According to rVV10, silicon(IV) selenide (P$\bar{3}$m1) (+2.25% biaxial strain in (0001), no Poisson relaxation) (remark: doubtful: the gap is so narrow that the bands may be inverted) has a conduction-band effective mass of 0.30 mₑ.